DFT results

triclinic bismuth orthotantalate was studied in r2SCAN+rVV10, where its formation enthalpy equals -2.47 eV/atom.
Within r2SCAN, ZnBPO (space group R3m) is found to have a formation enthalpy of -1.04 eV/atom.
Within r2SCAN, Ti4SiN3 (space group R-3m) is found to have a formation enthalpy of -1.62 eV/atom.
Within r2SCAN+rVV10, Bi4SeS2 (space group R-3m) is found to have a formation enthalpy of -0.28 eV/atom.
Within r2SCAN+U, Ti2NbO6 (space group C2/m) is found to have a formation enthalpy of -3.15 eV/atom.
Hf3BeB4C (space group P-6m2) was studied in r2SCAN, where its formation enthalpy equals -0.92 eV/atom.
MgIr2O4 (space group Fd-3m) was studied in r2SCAN, where its formation enthalpy equals -1.20 eV/atom.
La5Ru4As2P2O6 (space group I4/mmm) was studied in r2SCAN, where its formation enthalpy equals -2.37 eV/atom.
Re2C (space group R3m) was studied in vdW-DF-cx, where its formation enthalpy equals 0.01 eV/atom.
Ru2Rh2BeSi2 (space group Pnma) was studied in r2SCAN, where its formation enthalpy equals -0.65 eV/atom.
HfIr3H (space group Pm-3m) was studied in SCAN, where its formation enthalpy equals -0.68 eV/atom.
Within r2SCAN, InAlS2 (space group I-42d) is found to have a formation enthalpy of -0.88 eV/atom.
Sr3Cu26O16 (space group R32) was studied in r2SCAN+U, where its formation enthalpy equals -0.88 eV/atom.
LaNiAsO6 (space group P-6c2) was studied in r2SCAN, where its formation enthalpy equals -2.00 eV/atom.
Within PBEsol, LaThSe2 (space group P4/mmm) is found to have a formation enthalpy of -1.80 eV/atom.
SrLaO2(O2) (space group Cm) was studied in r2SCAN, where its formation enthalpy equals -2.53 eV/atom.
Co3RuB5 (space group Cmcm) was studied in r2SCAN, where its formation enthalpy equals -0.14 eV/atom.
Pr2MgNiO6 (space group P63mc) was studied in r2SCAN, where its formation enthalpy equals -2.69 eV/atom.
Within HSEsol, RhSiTe (space group P21/c) is found to have a formation enthalpy of -0.75 eV/atom.
Na2O2 (disodium peroxide) (space group P-62m) was studied in r2SCAN, where its formation enthalpy equals -1.20 eV/atom. Measurements on Na2O2 (P-62m) find a formation enthalpy of -510.9 kJ/mol (298 K).
Within r2SCAN, TiN (titanium(III) nitride) (space group P63/mmc) is found to have a formation enthalpy of -1.91 eV/atom. In the lab, TiN (NaCl type, Fm-3m) shows a formation enthalpy of -336 kJ/mol (298 K).
Ga2GeTe2 (space group R3m) was studied in HSE06+D3, where its formation enthalpy equals -0.32 eV/atom.
Within PBE0, AcZrNbO6 (space group P21/c) is found to have a formation enthalpy of -3.38 eV/atom.
Within r2SCAN+rVV10, ThRhPd2 (space group Cmcm) is found to have a formation enthalpy of -0.88 eV/atom.